{"formula": "orthorhombic ZnWO3F2", "sg": "No. 63", "case": "H interstitial defect (H(i))", "xc": "HSE06 hybrid DFT", "(0/+1) donor level above the valence band [eV]": 3.94, "(0/+1) donor level below the conduction band [eV]": 1.10}